Simulation summary

Rb2AgIrCl6 in Fm-3m, No. 225 / HSE / calculated least direct gap: 2.20 eV
ThTiGeO6 in Cm, No. 8 / HSE / calculated least direct gap: 5.07 eV